{"compound": "superlattice of alternating rutile TiO2 and GeO2 layers in the (110) orientation", "system": "alternating 1 and 1 cation planes, zero stress", "method": "DFT (PBEsol)", "remark": "not checked against measurements", "energy with respect to 0.5 rutile TiO2 + 0.5 rutile GeO2 [meV per formula unit]": 23.2}